Simulation summary

## amorphous SiO2 surface with an OH density of 4.1 nm⁻², MoCl5 adsorbed on a full inhibitor layer of butyl(dimethylamino)dimethylsilane (bound by SiMe2(nBu)(NMe2) + H* → SiC6H15* + C2H7N; 2.1 per nm²), in-plane cell area 1.45 nm², pressure of the gas 10 Pa
transition-state theory on optB88-vdW//r²SCAN+rVV10 results
remark: not checked against measurements; one patch of a glass that a learned potential made; the slab has a lower form; with estimated vibrations
log10 of the fractional coverage of physisorbed or chemisorbed intact molecules in equilibrium with the gas at 400 °C, not counting reactions: -7.0